Calculated properties

According to ωB97M-V//ωB97X-D3(BJ), gaseous CrCp(CO)2(NO) (name: dicarbonyl(cyclopentadienyl)(nitrosyl)chromium) (remark: spin-contaminated) has a Cr 3d share of the extra electron's orbital in the relaxed anion of 50 %, a N 2p share of the extra electron's orbital in the relaxed anion of 19 %, a O 2p share of the extra electron's orbital in the relaxed anion of 14 %, a C 2p share of the extra electron's orbital in the relaxed anion of 12 % and a root-mean-square radius of the extra electron's orbital in the relaxed anion of 1.8 Å.